First-principles data

PBEsol run on SnPbAl₁₂ [No. 123], pressure: 6 GPa (remark: doubtful) finished: electronic density of states near the Fermi level (within about 0.4 eV) = 0.561 states/eV per atom